DFT results

Crystal & Case & Method & Remark & E$_{th}$ (thermochemical, 0 K) [eV] \\
\hline
gas-phase dissociative ionization e⁻ + HNEtMe → C2H5⁺ + NHMe + 2 e⁻ & parent molecule: ethylmethylamine & B2GP-PLYP-D3(BJ)//ωB97X-D3(BJ) & this method's mean absolute error is over its lab check's limit & 11.44 \\
electron-induced dipolar dissociation of gaseous BH(NH$_2$) into BH⁺ and NH$_2$⁻ & - & CCSD(T)//ωB97X-D3(BJ) & not checked against measurements & 13.95 \\
the gas-phase dissociative ionization e⁻ + P(tBu)Cl2 → PCl2 + tBu⁺ + 2 e⁻ & - & r2SCAN-D4//ωB97X-D3(BJ) & not checked against measurements & 9.17 \\
polar dissociation of an isolated MoF$_2$ molecule to MoF⁺ and F⁻ by electron impact & - & r2SCAN-D4//ωB97X-D3(BJ) & not checked against measurements & 10.22 \\